transition-state theory on r²SCAN+rVV10 run on OH-covered a-SiO₂ with 4.1 OH sites per nm², reaction O-Si(NCO)3* + H2O → O-Si(NCO)2(OH)* + HNCO (co-reactant's ligand exchange; following O-H* + Si(NCO)4 → O-Si(NCO)3* + HNCO; the grafted Si is bonded to one O of the surface), 1.45 nm² surface cell (remark: this method missed its lab check on barriers; a higher saddle may lie on the way; one patch of a glass that a learned potential made) finished: log10 of the rate of crossing the barrier in s⁻¹ (from the gas at 1 Torr, per free site, 100 °C) = -0.8, log10 of the rate of crossing the barrier in s⁻¹ (from the gas at 1 Torr, per free site, 200 °C) = -0.5, log10 of the rate of crossing the barrier in s⁻¹ (from the gas at 1 Torr, per free site, 300 °C) = -0.3, log10 of the rate of crossing the barrier in s⁻¹ (from the gas at 1 Torr, per free site, 400 °C) = -0.1, log10 of the rate constant of crossing the barrier in s⁻¹ (from the adsorbed state, 100 °C) = 2.3, log10 of the rate constant of crossing the barrier in s⁻¹ (from the adsorbed state, 200 °C) = 4.0